We ran r2SCAN+D3(BJ)-ATM on a (100)-oriented Al1 Cu1 Pd2 surface [I4/mmm, tetragonal] (6.0 Å thick layer) and found that its workfunction is 4.61 eV.
When a vanadium atom occupying a Ti lattice site in 1T-titanium disulphide (sublattice concentration 1/9) is calculated with rVV10, the near-Fermi-level density of states (DOS, window half-width ≈ 0.4 eV) is 0.332 states/eV per atom, the spin polarisation near the Fermi level is 29.94 %, the total magnetic moment per cell is 1.036 μB and the largest atomic spin magnetic moment is 0.845 μB.
We ran r2SCAN meta-GGA on a neutral P-on-Ga antisite (site 1 of 6) in Ga6P4AsSb [Pm] (24-atom cell) and found that its average nearest-neighbor outward relaxation at the defect site is -0.009 Å and its largest displacement of a host atom is 0.167 Å.
We ran vdW-DF-cx on a Pb atom occupying a Bi lattice site (PbBi) in Bi1 K1 O2 [C2/c, monoclinic] (sublattice concentration 1/8) and found that its total magnetic moment per cell is 1 μB and its largest atomic spin magnetic moment is 0.220 μB.